Relaxed structures from a DFT study of SiMe2(NMe2)2 adsorbed on α-cristobalite SiO2(101) with 4.9 F per nm²

They can include metastable forms and reference structures, such as a clean host or a free molecule. Learned potentials proposed many of the starting structures, and made any amorphous part.

A slab (C6F8H26N2O56Si33), relaxed in r2SCAN+rVV10 with the first 40 atoms held:
131
Lattice="12.8567 0 0 -2.0524 12.6918 0 0 0 29" pbc="T T F"
H 7.08 2.814 5
H 3.353 5.987 5
H -0.375 9.16 5
H 8.755 12.333 5
H 1.73 0.184 5.474
H 10.859 3.357 5.474
H 7.132 6.53 5.474
H 3.405 9.703 5.474
O 5.86 1.102 6.332
O 2.133 4.275 6.332
O 11.262 7.448 6.332
O 7.535 10.621 6.332
Si 6.589 2.542 6.355
Si 2.862 5.715 6.355
Si -0.866 8.888 6.355
Si 8.264 12.061 6.355
Si 2.254 0.294 6.843
O 9.267 0.518 6.773
Si 11.383 3.467 6.843
O 5.539 3.691 6.773
Si 7.656 6.64 6.843
O 1.812 6.864 6.773
Si 3.929 9.813 6.843
O 10.941 10.037 6.773
O 0 2.816 6.898
O 9.129 5.989 6.898
O 5.402 9.162 6.898
O 1.675 12.335 6.898
Si 5.232 0.017 7.345
O 2.383 1.84 7.29
Si 1.505 3.19 7.345
O 11.512 5.013 7.29
Si 10.634 6.363 7.345
O 7.785 8.186 7.29
Si 6.907 9.536 7.345
O 4.058 11.358 7.29
O 7.806 2.577 7.414
O 4.078 5.75 7.414
O 0.351 8.923 7.414
O 9.48 12.096 7.414
Si 9.102 1.716 7.845
Si 5.377 4.894 7.838
Si 1.65 8.066 7.844
Si 10.777 11.238 7.844
O 10.407 2.673 7.865
O 6.682 5.845 7.866
O 2.953 9.018 7.866
O -0.776 12.193 7.865
O 1.529 3.825 8.831
O 10.656 6.991 8.836
O 6.955 10.159 8.824
O 5.283 0.622 8.85
O 8.886 1.126 9.325
O 5.172 4.305 9.326
O 1.449 7.472 9.332
O 10.575 10.647 9.331
Si 4.74 0.356 10.349
O 0.251 2.126 10.346
Si 0.984 3.563 10.324
Si 10.105 6.732 10.329
Si 6.334 10.035 10.312
O 1.832 11.671 10.317
O 9.394 5.28 10.352
O 5.543 8.612 10.383
O 5.409 11.299 10.595
O 3.749 1.584 10.739
O -0.058 4.723 10.741
O 9.049 7.882 10.734
O 10.988 0.617 10.846
Si 9.492 1.233 10.814
Si 5.793 4.531 10.799
Si 2.057 7.648 10.819
Si -1.688 10.799 10.826
O 7.248 3.841 10.898
O 3.525 6.99 10.913
O -0.226 10.123 10.916
O 5.954 6.099 11.146
O 9.625 2.797 11.244
O 2.193 9.206 11.221
O -1.527 12.354 11.245
Si 12.48 0.992 11.299
Si 8.77 4.153 11.314
Si 5.03 7.413 11.311
Si 1.283 10.528 11.301
O 2.21 3.612 11.372
O 11.325 6.787 11.386
O 7.574 9.977 11.365
O 5.866 0.303 11.493
Si 3.538 2.799 11.771
O 4.805 3.792 11.842
Si -0.227 5.937 11.792
O 1.071 6.882 11.84
Si 8.857 9.108 11.77
O 10.172 10.037 11.834
O 8.576 0.451 11.858
Si 5.17 12.219 12.015
F 12.477 1.54 12.779
F 8.812 4.686 12.8
F 5.082 7.846 12.823
F 1.329 11.073 12.782
F 5.071 10.852 12.89
H 6.528 2.233 12.969
F 3.334 2.231 13.227
F -0.438 5.349 13.233
F 8.636 8.529 13.215
H 8.173 2.133 13.628
H 7.733 11.374 13.554
H 4.893 0.594 13.749
C 7.134 1.853 13.791
H 10.312 0.331 13.873
N 6.998 0.374 13.86
H 3.381 11.71 14.346
C 7.813 12.139 14.326
C 5.625 0.086 14.37
H 6.791 2.309 14.721
H 5.456 10.075 15.135
H 8.497 11.772 15.096
Si 6.168 12.432 15.13
H 5.516 0.454 15.394
H 10.025 1.908 15.45
C 5.51 10.867 15.882
H 8.785 2.997 16.087
C 9.312 2.049 16.262
H 4.526 10.961 16.34
N 8.397 0.926 16.356
H 6.21 10.554 16.66
H 9.882 2.154 17.192
H 6.812 1.951 17.331
C 7.468 1.077 17.458
H 6.839 0.194 17.564
H 8.012 1.215 18.4

A slab (C6F8H26N2O56Si33), relaxed in r2SCAN+rVV10 with the first 40 atoms held:
131
Lattice="12.8567 0 0 -2.0524 12.6918 0 0 0 29" pbc="T T F"
H 7.08 2.814 5
H 3.353 5.987 5
H -0.375 9.16 5
H 8.755 12.333 5
H 1.73 0.184 5.474
H 10.859 3.357 5.474
H 7.132 6.53 5.474
H 3.405 9.703 5.474
O 5.86 1.102 6.332
O 2.133 4.275 6.332
O 11.262 7.448 6.332
O 7.535 10.621 6.332
Si 6.589 2.542 6.355
Si 2.862 5.715 6.355
Si -0.866 8.888 6.355
Si 8.264 12.061 6.355
Si 2.254 0.294 6.843
O 9.267 0.518 6.773
Si 11.383 3.467 6.843
O 5.539 3.691 6.773
Si 7.656 6.64 6.843
O 1.812 6.864 6.773
Si 3.929 9.813 6.843
O 10.941 10.037 6.773
O 0 2.816 6.898
O 9.129 5.989 6.898
O 5.402 9.162 6.898
O 1.675 12.335 6.898
Si 5.232 0.017 7.345
O 2.383 1.84 7.29
Si 1.505 3.19 7.345
O 11.512 5.013 7.29
Si 10.634 6.363 7.345
O 7.785 8.186 7.29
Si 6.907 9.536 7.345
O 4.058 11.358 7.29
O 7.806 2.577 7.414
O 4.078 5.75 7.414
O 0.351 8.923 7.414
O 9.48 12.096 7.414
Si 9.105 1.718 7.846
Si 5.375 4.892 7.844
Si 1.649 8.065 7.845
Si 10.778 11.237 7.845
O 10.408 2.674 7.865
O 6.68 5.845 7.866
O 2.953 9.019 7.865
O -0.774 12.191 7.866
O 5.261 0.645 8.834
O 1.535 3.817 8.835
O 10.67 7 8.83
O 6.942 10.16 8.835
O 8.911 1.127 9.333
O 5.162 4.299 9.329
O 1.448 7.47 9.33
O 10.572 10.639 9.328
Si 4.7 0.371 10.321
O 0.24 2.101 10.314
Si 0.977 3.539 10.323
O 9.351 5.283 10.278
Si 10.099 6.716 10.312
O 5.626 8.464 10.324
Si 6.381 9.894 10.323
O 1.904 11.628 10.313
O 3.657 1.531 10.73
O -0.07 4.695 10.732
O 9.052 7.871 10.722
O 5.345 11.065 10.716
Si 9.508 1.291 10.829
Si 5.772 4.454 10.818
Si 2.049 7.624 10.823
Si -1.676 10.786 10.819
O 10.98 0.637 10.918
O 7.241 3.789 10.876
O 3.519 6.962 10.901
O -0.203 10.129 10.884
O 9.645 2.85 11.233
O 5.922 6.008 11.231
O 2.198 9.178 11.238
O -1.533 12.339 11.235
Si 12.498 0.99 11.317
Si 8.747 4.181 11.284
Si 5.028 7.342 11.312
Si 1.302 10.511 11.305
O 5.908 0.407 11.389
O 2.187 3.579 11.39
O 11.303 6.738 11.386
O 7.59 9.925 11.392
O 8.512 0.525 11.832
Si 3.495 2.733 11.797
O 4.792 3.682 11.834
Si -0.24 5.901 11.794
O 1.055 6.854 11.828
Si 8.895 9.071 11.794
O 10.204 10.002 11.828
Si 5.171 12.26 11.788
F 8.775 4.786 12.736
F 12.584 1.559 12.779
F 5.072 7.902 12.78
F 1.336 11.081 12.77
F 3.296 2.141 13.233
F -0.437 5.315 13.233
F 8.691 8.465 13.224
F 4.966 11.641 13.214
H 9.097 12.005 13.53
H 10.364 2.733 13.733
H 7.401 12.006 14.067
H 6.704 1.543 14.173
H 7.971 2.783 14.227
C 8.425 11.825 14.389
H 8.524 10.763 14.653
C 7.409 2.071 14.832
C 10.525 2.892 14.801
H 11.601 3.029 14.94
H 10.038 3.829 15.078
H -2.002 12.631 15.275
N 8.298 1.135 15.48
H 6.799 2.645 15.546
N 8.745 12.659 15.523
H 4.83 12.275 15.636
Si 9.957 1.447 15.838
C 10.08 12.411 16.026
C 7.588 0.14 16.263
H 10.194 11.359 16.316
H 6.242 12.115 16.687
H 12.335 0.33 16.905
H 7.017 0.589 17.089
C 10.248 1.877 17.637
H 11.275 2.191 17.836
H 9.6 2.712 17.917
H 10.019 1.041 18.3

A slab (C6F8H26N2O56Si33), relaxed in r2SCAN+rVV10 with the first 40 atoms held:
131
Lattice="12.8567 0 0 -2.0524 12.6918 0 0 0 29" pbc="T T F"
H 7.08 2.814 5
H 3.353 5.987 5
H -0.375 9.16 5
H 8.755 12.333 5
H 1.73 0.184 5.474
H 10.859 3.357 5.474
H 7.132 6.53 5.474
H 3.405 9.703 5.474
O 5.86 1.102 6.332
O 2.133 4.275 6.332
O 11.262 7.448 6.332
O 7.535 10.621 6.332
Si 6.589 2.542 6.355
Si 2.862 5.715 6.355
Si -0.866 8.888 6.355
Si 8.264 12.061 6.355
Si 2.254 0.294 6.843
O 9.267 0.518 6.773
Si 11.383 3.467 6.843
O 5.539 3.691 6.773
Si 7.656 6.64 6.843
O 1.812 6.864 6.773
Si 3.929 9.813 6.843
O 10.941 10.037 6.773
O 0 2.816 6.898
O 9.129 5.989 6.898
O 5.402 9.162 6.898
O 1.675 12.335 6.898
Si 5.232 0.017 7.345
O 2.383 1.84 7.29
Si 1.505 3.19 7.345
O 11.512 5.013 7.29
Si 10.634 6.363 7.345
O 7.785 8.186 7.29
Si 6.907 9.536 7.345
O 4.058 11.358 7.29
O 7.806 2.577 7.414
O 4.078 5.75 7.414
O 0.351 8.923 7.414
O 9.48 12.096 7.414
Si 9.104 1.718 7.845
Si 5.376 4.892 7.844
Si 1.649 8.065 7.846
Si 10.779 11.239 7.845
O 10.408 2.672 7.866
O 6.68 5.847 7.866
O 2.953 9.019 7.865
O -0.774 12.193 7.865
O 5.264 0.646 8.834
O 1.534 3.816 8.835
O 10.662 6.996 8.831
O 6.936 10.162 8.835
O 8.898 1.124 9.33
O 5.174 4.295 9.329
O 1.447 7.473 9.332
O 10.582 10.65 9.332
Si 4.71 0.361 10.322
O 0.248 2.086 10.307
Si 0.979 3.528 10.322
O 9.357 5.263 10.285
Si 10.098 6.7 10.312
O 5.628 8.45 10.31
Si 6.378 9.881 10.322
O 1.921 11.614 10.304
O 3.662 1.514 10.74
O -0.07 4.677 10.741
O 9.047 7.848 10.731
O 5.337 11.041 10.735
Si 9.508 1.273 10.821
Si 5.782 4.448 10.819
Si 2.048 7.617 10.827
Si -1.673 10.788 10.826
O 10.978 0.612 10.883
O 7.25 3.783 10.893
O 3.519 6.957 10.898
O -0.197 10.141 10.896
O 9.653 2.826 11.24
O 5.925 6.002 11.235
Si 12.483 0.987 11.309
Si 8.761 4.161 11.297
Si 5.029 7.335 11.307
O 2.193 9.168 11.254
Si 1.312 10.511 11.309
O -1.542 12.337 11.27
O 5.92 0.399 11.388
O 2.192 3.568 11.385
O 11.308 6.721 11.375
O 7.589 9.911 11.386
O 8.526 0.499 11.834
Si 3.5 2.726 11.796
O 4.797 3.674 11.829
Si -0.238 5.888 11.798
O 1.06 6.836 11.828
Si 8.893 9.057 11.793
O 10.199 9.989 11.813
Si 5.175 12.245 11.799
F 12.51 1.588 12.762
F 8.811 4.751 12.753
F 5.075 7.905 12.771
F 1.368 11.105 12.764
F 3.302 2.15 13.239
F -0.443 5.304 13.237
F 8.683 8.464 13.227
F 4.969 11.657 13.237
H -1.228 8.229 13.407
H 9.863 11.584 13.81
H -0.252 9.6 13.978
C -0.726 8.666 14.283
H 2.387 0.193 14.588
H 0.066 7.966 14.589
H 0.649 0.419 14.812
H 8.613 10.763 14.752
C 9.507 11.388 14.824
H 10.02 7.184 15.063
C 1.562 0.089 15.304
H 9.205 12.342 15.263
N 11.207 8.911 15.364
H 1.456 10.984 15.676
N -0.605 11.412 15.754
C 10.591 7.696 15.85
Si 10.793 10.508 15.87
H 1.767 0.782 16.134
H 11.351 6.989 16.212
C 0.611 10.931 16.376
H 9.911 7.907 16.674
H 0.494 9.89 16.683
H 0.881 11.522 17.263
H 9.12 9.889 17.634
C 10.097 10.378 17.602
H 9.966 11.384 18.009
H 10.765 9.833 18.273

A slab (C6F8H26N2O56Si33), relaxed in r2SCAN+rVV10 with the first 40 atoms held:
131
Lattice="12.8567 0 0 -2.0524 12.6918 0 0 0 29" pbc="T T F"
H 7.08 2.814 5
H 3.353 5.987 5
H -0.375 9.16 5
H 8.755 12.333 5
H 1.73 0.184 5.474
H 10.859 3.357 5.474
H 7.132 6.53 5.474
H 3.405 9.703 5.474
O 5.86 1.102 6.332
O 2.133 4.275 6.332
O 11.262 7.448 6.332
O 7.535 10.621 6.332
Si 6.589 2.542 6.355
Si 2.862 5.715 6.355
Si -0.866 8.888 6.355
Si 8.264 12.061 6.355
Si 2.254 0.294 6.843
O 9.267 0.518 6.773
Si 11.383 3.467 6.843
O 5.539 3.691 6.773
Si 7.656 6.64 6.843
O 1.812 6.864 6.773
Si 3.929 9.813 6.843
O 10.941 10.037 6.773
O 0 2.816 6.898
O 9.129 5.989 6.898
O 5.402 9.162 6.898
O 1.675 12.335 6.898
Si 5.232 0.017 7.345
O 2.383 1.84 7.29
Si 1.505 3.19 7.345
O 11.512 5.013 7.29
Si 10.634 6.363 7.345
O 7.785 8.186 7.29
Si 6.907 9.536 7.345
O 4.058 11.358 7.29
O 7.806 2.577 7.414
O 4.078 5.75 7.414
O 0.351 8.923 7.414
O 9.48 12.096 7.414
Si 9.105 1.719 7.846
Si 5.375 4.891 7.845
Si 1.649 8.064 7.845
Si 10.778 11.237 7.845
O 10.408 2.674 7.865
O 6.68 5.846 7.866
O 2.953 9.019 7.866
O -0.774 12.191 7.865
O 5.261 0.642 8.835
O 1.538 3.822 8.832
O 10.667 6.996 8.832
O 6.935 10.161 8.835
O 8.914 1.127 9.333
O 5.166 4.298 9.33
O 1.446 7.469 9.33
O 10.573 10.644 9.33
Si 4.705 0.366 10.324
O 0.249 2.091 10.293
Si 0.979 3.533 10.317
O 9.353 5.273 10.282
Si 10.098 6.708 10.314
O 5.625 8.451 10.313
Si 6.376 9.882 10.322
O 1.914 11.621 10.322
O 3.66 1.522 10.735
O -0.074 4.682 10.732
O 9.052 7.862 10.728
O 5.332 11.041 10.733
Si 9.515 1.284 10.828
Si 5.773 4.449 10.821
Si 2.047 7.616 10.824
Si -1.675 10.785 10.822
O 10.987 0.634 10.914
O 7.242 3.786 10.886
O 3.517 6.955 10.9
O -0.202 10.13 10.884
O 9.643 2.84 11.242
O 5.921 6.003 11.238
O 2.194 9.168 11.245
O -1.531 12.337 11.247
Si 12.505 0.992 11.307
Si 8.749 4.175 11.294
Si 5.026 7.336 11.309
Si 1.303 10.505 11.309
O 5.919 0.407 11.387
O 2.186 3.572 11.387
O 11.304 6.729 11.386
O 7.588 9.912 11.387
O 8.529 0.496 11.823
Si 3.494 2.727 11.798
O 4.79 3.677 11.834
Si -0.242 5.888 11.793
O 1.055 6.84 11.827
Si 8.895 9.065 11.797
O 10.205 9.996 11.825
Si 5.174 12.251 11.791
F 8.785 4.786 12.742
F 12.593 1.589 12.76
F 5.069 7.907 12.773
F 1.335 11.073 12.775
F 3.291 2.139 13.235
F -0.442 5.301 13.232
F 8.691 8.461 13.228
F 4.971 11.663 13.23
H 7.997 11.702 13.521
H 7.939 2.245 13.772
H 10.437 2.972 13.791
H 9.628 12.198 13.999
C 8.692 11.767 14.363
H 8.898 10.749 14.702
C 8.082 2.041 14.846
C 10.39 2.741 14.864
H 7.394 1.242 15.123
N 9.444 1.682 15.156
H 11.39 2.454 15.19
H 7.779 2.951 15.383
H 10.112 3.669 15.381
H 5.692 11.669 15.636
Si 9.973 0.134 15.704
H 10.514 11.673 16.218
C 6.436 11.923 16.393
H 6.774 10.985 16.842
N 11.202 0.434 16.873
C 10.32 12.304 17.084
H 0.404 0.237 17.247
H 5.94 12.501 17.176
H 10.067 1.943 17.777
C 10.943 1.326 17.984
H 10.218 11.65 17.963
H 11.795 1.998 18.152
H 10.765 0.781 18.923
